r²SCAN+rVV10 gives the (111) face of tetragonal N2OTi6 [P42/mnm, no. 136] an E_surf of 2.73 J/m2. r2SCAN predicts that orthorhombic Ga2SnTa5 [Fmmm, no. 69] has a cell volume per atom of 17.4 Å³ per atom.